{"compound": "WAlO₄", "space_group": "No. 12", "system": "Ir on the Al site (Ir_Al), sublattice concentration 1/8", "method": "r2SCAN0", "computed widest gap in the density of states around E_F [eV]": 2.926, "computed energy of the lowest unoccupied state relative to the highest occupied state [eV]": 2.926}
{"compound": "Na₄SiCN₄", "space_group": "No. 12", "method": "GGA-PBEsol", "remark": "doubtful", "direction-averaged hole mass m_h (harmonic mean) [m_e]": 2.279}
{"compound": "KSnH", "space_group": "Ama2", "system": "(100) surface, 9.3 Å film", "method": "sX-LDA", "CBM depth below vacuum [eV]": 2.93}
{"compound": "Ag₁₄GaGe", "space_group": "No. 38", "system": "neutral Ag vacancy (V_Ag) (site 3 of 7), vs. pure elements, 32 atoms/cell", "method": "r²SCAN", "formation enthalpy [eV]": 0.73}
{"compound": "Ca2SnO4", "space_group": "Pbam", "system": "Pb substituting for Sn, 1 in 4", "method": "HSE", "lattice constant a [Å]": 5.754, "lattice parameter b [Å]": 9.759, "unit cell dimension c [Å]": 3.289, "mean dopant-site bond length (CN = 6) [Å]": 2.184, "change in cell volume per atom [%]": 1.388}
{"compound": "AgCu4Al3", "space_group": "Pmma", "method": "r²SCAN", "lattice constant a [Å]": 8.537, "lattice parameter b [Å]": 5.529, "unit cell dimension c [Å]": 4.507}
{"compound": "GdY₃C₈", "space_group": "No. 71", "method": "MACE-MPA-0 (machine-learned potential)", "volume per atom [Å^3/atom]": 14.1}
{"compound": "ordered Mg₀.₂Cd₀.₈Se₀.₂Te₀.₈", "space_group": "No. 8", "system": "Sb on the Te site (Sb_Te) (site 1 of 4), sublattice concentration 1/12", "method": "HSE", "computed widest gap in the density of states around E_F [eV]": 1.485, "computed energy of the lowest unoccupied state relative to the highest occupied state [eV]": 0.000}
{"compound": "Li2BaTiO4", "space_group": "I-42m", "method": "DD-r2SCANH", "computed widest gap in the density of states around E_F [eV]": 7.511, "computed energy of the lowest unoccupied state relative to the highest occupied state [eV]": 7.511}
{"compound": "L21 TaCo₂Al", "system": "Mn on the Co site (Mn_Co), sublattice concentration 1/16", "method": "r2SCAN+rVV10", "remark": "doubtful", "DOS within ~0.4 eV of E_F [states/eV per atom]": 0.234, "spin polarization P close to the Fermi level [%]": 95.73, "total spin magnetic moment of the cell [Bohr magnetons]": 14, "maximum spin magnetic moment on a single atom [Bohr magnetons]": 1.244}
{"compound": "RhAg₇", "space_group": "No. 225", "system": "neutral Ag-on-Rh antisite (Ag_Rh), 32 atoms/cell", "method": "HISS", "DOS within ~0.4 eV of E_F [states/eV per atom]": 0.229}
{"compound": "Pt₃Ni (1 0 0)", "space_group": "No. 139", "system": "thickness t = 5.7 Å", "method": "GGA-PBEsol", "magnetic moment per atom [μ_B/atom]": 0.37}
{"compound": "Hf3Sn2Se5Te5", "space_group": "P1", "method": "r2SCAN+rVV10", "DOS within ~0.4 eV of E_F [states/eV per atom]": 0.167}
{"compound": "Zr6FeAl2", "space_group": "P-62m", "system": "neutral Fe-on-Zr antisite (13-fold site), 27-atom cell, from the pure elements", "method": "HSE", "remark": "doubtful: it includes the strain energy of another functional's geometry", "formation enthalpy [eV]": -0.02}
{"compound": "Hg2ZnTe3", "space_group": "P3m1", "system": "(11-20) surface, 9.0 Å film", "method": "HSE", "computed minimum direct band gap [eV]": 1.607}
{"compound": "BeZnTe₂", "space_group": "No. 115", "system": "neutral Be-on-Te antisite (Be_Te), 32 atoms/cell", "method": "r2SCAN+rVV10", "total spin magnetic moment of the cell [Bohr magnetons]": 2, "maximum spin magnetic moment on a single atom [Bohr magnetons]": 0.447}
{"compound": "Mg3AgZn8", "space_group": "P3m1", "system": "neutral Zn vacancy (site 2 of 4), 36-atom cell", "method": "r²SCAN", "remark": "doubtful: the result may have an error that comes from the set-up or the analysis", "average outward relaxation of the first-neighbor shell around the defect [Å]": -0.112}
{"compound": "CaYIr (1 1 0)", "space_group": "No. 216", "system": "thickness t = 11.9 Å", "method": "vdW-DF-cx", "remark": "doubtful: it includes the strain energy of another functional's geometry", "surface energy [J m⁻²]": 1.19}
{"compound": "PdAu₂Ag₅", "space_group": "No. 55", "method": "HSE", "DOS within ~0.4 eV of E_F [states/eV per atom]": 0.238}
{"compound": "Hf3TaNb2C6", "space_group": "C2/m", "system": "(010) surface, 14.4 Å film", "method": "GGA-PBEsol", "WF [eV]": 3.70}
{"compound": "Cs2TlTiCl6", "space_group": "Fm-3m", "system": "Pt substituting for Ti, 1 in 4", "method": "r²SCAN", "remark": "doubtful: the cell's symmetry or starting geometry may have kept it from a lower structure", "computed widest gap in the density of states around E_F [eV]": 1.249, "computed energy of the lowest unoccupied state relative to the highest occupied state [eV]": 0.000}
{"compound": "MgCd₅HgTe₇", "space_group": "No. 1", "system": "Bi on the Te site (Bi_Te) (site 5 of 7), sublattice concentration 1/14", "method": "WC", "remark": "doubtful: it includes the strain energy of another functional's geometry", "energy of substitution [eV]": 1.85}
{"compound": "Pb₅S₂I₆", "space_group": "No. 12", "method": "HSE", "computed minimum direct band gap [eV]": 2.450, "direction-averaged hole mass m_h (harmonic mean) [m_e]": 0.727, "lab value": "optical gap 2.0 eV (approximate value, reflection spectra)"}
{"compound": "Zr₄IrPtNi₂Ge₈", "space_group": "No. 8", "method": "vdW-DF2", "remark": "doubtful: it includes the strain energy of another functional's geometry", "formation energy [eV atom⁻¹]": -0.17}
{"compound": "MoRuRhCo", "space_group": "No. 6", "system": "neutral Co-on-Mo antisite (Co_Mo) (site 1 of 2), vs. pure elements, 32 atoms/cell", "method": "PET-OMat-S (machine-learned potential)", "formation enthalpy [eV]": 1.30}
{"compound": "Y₄Au₃Zn", "space_group": "No. 123", "system": "neutral Au-on-Zn antisite (Au_Zn), 32 atoms/cell", "method": "LDA", "DOS within ~0.4 eV of E_F [states/eV per atom]": 0.736}
{"compound": "LaScZn₂ (1 1 0)", "space_group": "No. 123", "system": "thickness t = 9.7 Å", "method": "HSE", "WF [eV]": 3.35}
{"compound": "CsCo₂S₂ (1 0 0)", "space_group": "No. 139", "system": "thickness t = 5.6 Å", "method": "r²SCAN", "magnetic moment per atom [μ_B/atom]": 0.58}
{"compound": "La₂YIn₃Te₆", "space_group": "No. 12", "system": "neutral Te-on-In antisite (Te_In) (site 1 of 2), 36 atoms/cell", "method": "HSE", "computed widest gap in the density of states around E_F [eV]": 0.600, "computed energy of the lowest unoccupied state relative to the highest occupied state [eV]": 0.000}
{"compound": "V₅W₄Cr (1 1 0)", "space_group": "No. 123", "system": "thickness t = 8.5 Å", "method": "GGA-PBEsol", "DOS within ~0.2 eV of E_F [states/eV per atom]": 0.946}
{"compound": "Pd2AsTe", "system": "(11-20) film, about 8 Å thick, with S for the outermost Te", "method": "GGA-PBEsol", "remark": "doubtful", "DOS within ~0.2 eV of E_F [states/eV per atom]": 0.461}
{"compound": "Tl₃OAt", "space_group": "No. 194", "system": "neutral interstitial At (Atᵢ), 30 atoms/cell", "method": "DD-r2SCANH", "computed energy of the lowest unoccupied state relative to the highest occupied state [eV]": 0.971, "total spin magnetic moment of the cell [Bohr magnetons]": 1, "maximum spin magnetic moment on a single atom [Bohr magnetons]": 0.317}